reaction Mo(CH2CHCH2)Cp(CO)2(g) + 5/2 N2H4(g) → Mo(s) + CH2CCH2(g) + 5 HCN(g) + 2 CO(g) + 11/2 H2(g)
functional: rev-vdW-DF2
remark: this method missed its lab check, putting depositions too far uphill
electronic reaction energy: 9.03 eV
reaction free energy with each gas at 1 bar (200 °C): 0.38 eV
reaction free energy with each gas at 1 bar (300 °C): -1.07 eV
reaction free energy with each gas at 1 bar (400 °C): -2.52 eV

reaction Ru(Me-amd)2(CO)2(g) + 2 Al(CH3)3(g) → Ru(s) + 2 Al(Me-amd)(CH3)2(g) + C2H6(g) + 2 CO(g), Me-amd: N,N'-dimethylacetamidinate
functional: rev-vdW-DF2
remark: this method missed its lab check, putting depositions too far uphill
electronic reaction energy: -1.77 eV
reaction free energy with each gas at 1 bar (200 °C): -2.93 eV
reaction free energy with each gas at 1 bar (300 °C): -3.17 eV
reaction free energy with each gas at 1 bar (400 °C): -3.40 eV